First-principles data

otherwise Cl-covered Si(001)-2×1, reaction GeH4(g) → GeH3* + H* (dissociative adsorption) at the two atoms of one dimer (bare Si and bare Si), 2.36 nm² cell by transition-state theory on HSE06-D3(BJ)//r²SCAN+rVV10 with a CCSD(T) cluster correction (remark: r2SCAN+rVV10 missed its lab check on barriers) => common logarithm of the rate constant in s⁻¹ for the adsorbed reactant to cross the barrier at 800 °C 10.6, common logarithm of the rate constant in s⁻¹ for the adsorbed reactant to cross the barrier at 1000 °C 10.9
α-cristobalite SiO₂(101) surface with a single-silanol density of 4.9 nm⁻², reaction O-MoCl2(OH)2* + H2O → O-MoCl(OH)3* + HCl (co-reactant's ligand exchange; following O-H* + MoCl5 → O-MoCl4* + HCl and then O-MoCl4* + H2O → O-MoCl3(OH)* + HCl and then O-MoCl3(OH)* + H2O → O-MoCl2(OH)2* + HCl; the grafted Mo is bonded to one O of the surface), lateral cell area of 1.63 nm² by transition-state theory on ωB97M-V//r²SCAN+rVV10 with a CCSD(T) cluster correction (remark: r2SCAN+rVV10 missed its lab check on barriers; a lower path may exist; other bonds change too; the products lie above the transition state) => common logarithm of the rate constant in s⁻¹ for the adsorbed reactant to cross the barrier at 300 °C 5.4, common logarithm of the rate constant in s⁻¹ for the adsorbed reactant to cross the barrier at 400 °C 6.4
Si₀.₅Ge₀.₅(100)-(2×1), with one H on each dimer atom, etch step (*Si)GeF3 + HF(g) + H2O(g) → *SiH + GeF4(g) + H2O(g) (HF breaking the last Ge-Si back bond, with H2O as the proton's relay; once the site has reacted with 2 HF), initial bond lengths at one Ge site: Ge–F 1.72, 1.74, 1.74 Å, Ge–Si 2.39 Å, cell area 1.22 nm² by transition-state theory on HSE06-D3(BJ)//r²SCAN+rVV10 (remark: r2SCAN+rVV10 missed its lab check on barriers; one random arrangement of the alloy) => lg(k/s⁻¹) at 25 °C, reactant already adsorbed -24.3, lg(k/s⁻¹) at 250 °C, reactant already adsorbed -9.1, lg(k/s⁻¹) at 600 °C, reactant already adsorbed -0.9